Simulation summary

| Formula | Case | Theory | Remark | Result |
|---|---|---|---|---|
| non-crystalline Ta2O5 with 4.7 surface OH groups per square nanometer | H2O adsorbed on a full inhibitor layer of aniline (bound by aniline + OH* → C6H6N* + H2O; 3.9 per nm²), cell footprint 1.27 nm², gas pressure set to 10 Pa | transition-state theory on r2SCAN+rVV10 | this method missed its lab check on layers' densities and losses; one patch of a glass that a learned potential made; the slab has a lower form | log10 of the equilibrium fractional coverage by the intact molecule, ignoring reactions (250 °C) -3.6 |
| removal of one hydrogen atom from an isolated OCH2CF3 molecule to leave CF3CHO | parent molecule: 2,2,2-trifluoroethoxyl radical | PBE0-D3(BJ)//ωB97X-D3(BJ) | not checked against measurements | bond dissociation energy at 0 K 1.15 eV |
| hydroxylated monoclinic HfO2 (-111) facet with 2.3 terminal OH and 2.3 μ-OH groups per nm² | C atom (bonded to 3 H and Al; C-Al 1.95 Å) of intact adsorbed AlMe2Cl, θ = 0.76 nm⁻² | r2SCAN ΔSCF on r2SCAN+rVV10 geometries | not checked against measurements | core-level C 1s binding-energy shift (relative to C bonded to 3 H and Al in gaseous AlMe2Cl) -1.80 eV; initial-state part of the C 1s shift (relative to C bonded to 3 H and Al in gaseous AlMe2Cl) -0.94 eV; final-state (screening) part of the C 1s shift (relative to C bonded to 3 H and Al in gaseous AlMe2Cl) -0.86 eV |
| the aqueous cleavage of the Al-O bond of Al(OH)2(H2O)-OSi(OH)3 (a cluster model of a silicate of Al) by acid hydrolysis with H3O⁺ | 3 further explicit waters, etchant at 1 mol/L, hydrolysis | ωB97M-V/C-PCM//B3LYP-D4 | this method missed its lab check; includes the metal's uptake of water; the metal may hold too few waters; forms with a further bridge, which can be much lower, were left out | Gibbs energy of the reactant complex relative to the separated reactants (25 °C) -20.2 kJ/mol; Gibbs energy of the transition state relative to the separated reactants (Al-O breaks, 25 °C) 17.3 kJ/mol; Gibbs energy of the product complex relative to the separated reactants (25 °C) 8.7 kJ/mol |
| cubic (zinc blende) Al0.67Sc0.33N with 8.33% cation substitution by Mg and 8.33% anion substitution by O | stress-free, Al28Sc16Mg4N44O4 SQS supercell, one configuration | r2SCAN | the same calculation in HSE06 missed its lab check | calculated band gap (counting any defect levels) 3.0 eV |
| molybdenum–antimony neutral-atom pair in isolation | lowest-energy state found, classical scattering from the repulsive branch, as a function of c.m. collision energy | scalar-relativistic r2SCAN | not checked against measurements | momentum-transfer cross section (at 100 eV) 5.49 Å²; momentum-transfer cross section (at 300 eV) 3.43 Å²; momentum-transfer cross section (at 1000 eV) 1.89 Å²; momentum-transfer cross section (at 3000 eV) 1.03 Å² |
| Pca2_1 ZrO2:(Gd,Ge) with 6.25% Gd and 3.12% Ge on the cation sublattice and 1.56% charge-compensating V_O on the O sublattice | 0 GPa, one Zr29Gd2GeO63 quasirandom supercell, spatially uniform +P to −P switching, cross-plane oxygen motion through Pbcm | r2SCAN+rVV10 | - | mean travel of the anions relative to the cations 0.762 Å; effective charge of an anion over its travel -2.00 e |
| aqueous GeH(SiH3)(OH)-SiH3 + OH⁻ reaction (Ge–Si cleavage, SiGe cluster model) | 1 M etchant, 3 more waters treated explicitly, associative channel | ωB97M-V/SMD//B3LYP-D4 | this method missed its lab check | electronic energy of the reactant complex relative to the separated reactants -49.2 kJ/mol; electronic energy of the first transition state relative to the separated reactants (Ge-O forms and H transfer) -24.2 kJ/mol; electronic energy of the first intermediate relative to the separated reactants (adduct) -40.8 kJ/mol; electronic energy of the second transition state relative to the separated reactants (Ge-Si breaks) 17.1 kJ/mol; electronic energy of the second intermediate relative to the separated reactants (with the bond broken and a new group on the center) 6.9 kJ/mol; electronic energy of the third transition state relative to the separated reactants (H transfer) 37.2 kJ/mol |
| α-cristobalite SiO2(101) slab bearing 4.9 single silanols (≡Si-OH) per square nanometer of surface | band of the antisymmetric deformation of CH3 bonded to N (8 modes per cell) at the reacting site before the step O-Hf(C5H5)(NMe2)2* → O-HfH(C5H5)(NMe2)* + MeN=CH2 (earlier: HfCp(NMe2)3 binds at O-H and loses NMe2 as HNMe2), in-plane cell area of 1.6 nm² | PBEsol | such values missed their lab check in r2SCAN+rVV10 | harmonic wavenumber (intensity-weighted mean) 1415 cm-1 |
| a-InGaZnO4 (cooling rate 270 K/ps) | O atom (bonded to 1 In and 3 Zn; 3.37 Å from the defect) at interstitial H (charge -1; as H on metal; nearest metals Zn at 1.7 Å, In at 1.8 Å, Ga at 2.5 Å, Zn at 3.3 Å and Zn at 3.3 Å) | r2SCAN | such values missed their lab check; a learned potential made the glass; usually not the lowest form at this charge | quadrupole coupling C_Q of ¹⁷O 2.46 MHz; field-gradient asymmetry η 0.81 |
| wurtzite AlN with B on 8.33% of the cation sites, with the dopants filling adjacent basal planes in turn | stress-free, Al44B4N48 cell | HSE06 | not checked against measurements | lattice constant a 3.072 Å; lattice constant c 4.897 Å |
| a Ga dangling bond (backed by three N) near the interface of Si3N4 on the polar faces of Al0.25Ga0.75N | 0.6 Å into the Al0.25Ga0.75N from interface 1, the metal face, (0001), of Al0.25Ga0.75N against Si3N4 | r2SCAN | one site in one model; shallow levels aren't counted; the defect moves or rebonds away from this site | stable charge with the Fermi level at the VBM of Al0.25Ga0.75N 1 e; stable charge with the Fermi level at the CBM of Al0.25Ga0.75N -1 e |
| Ruddlesden-Popper dibarium stannate | - | LDA | - | static dielectric constant (at 0 K) 18 |
| bare Ir(111) surface | Cl atom (in Cl2Si; bonded to Si) of reacted SiH2Cl2 (split into Cl2Si (on Ir) and 2 × H (on Ir)), θ = 0.98 nm⁻² | RPBE ΔSCF on r2SCAN+rVV10 geometries | its lab check passed, but had no case like this; other products may be lower | core-level Cl 2p3/2 binding energy (from the Fermi level, calibrated to one measured line) 199.09 eV |
| antipolar orthorhombic (Pbca) HfO2 with Y on 3.12% of the cation sites, Sc on 3.12% of the cation sites and compensating vacancies on 1.56% of the O sites | stress-free, one quasi-random Hf30YScO63 cell | r2SCAN | not checked against measurements | shortest edge of the pseudocubic cell 5.018 Å; middle edge of the pseudocubic cell 5.084 Å; longest edge of the pseudocubic cell 5.234 Å |
| substitutional Cl at the O site in a-InGaZnO with In:Ga:Zn = 1:3:2 | on the oxygen site formerly bound to gallium at 1.84 and 2.01 Å and to zinc at 1.98 and 2.16 Å | DD-PBE0 | a learned potential made the glass; not checked against measurements; one site in one model; the ion has left its site, so it's more like an interstitial near a neutral vacancy; a lower form of another sort isn't counted | transition level below conduction band (+1/-1) 0.19 eV |